Simulation summary

- Ni2AuCu8 in C2/m: MACE-MPA-0 (machine-learned potential) E_form 0.00 eV atom⁻¹
- TiIr2Ga in I4/mmm: r²SCAN E_form -0.88 eV atom⁻¹
- Hf4Zr2CO2 in C2/m: LDA (remark: doubtful: it includes the strain energy of another functional's geometry) E_form -1.56 eV atom⁻¹
- Rh5PtNi2 in Cm: PBEsol E_form 0.03 eV atom⁻¹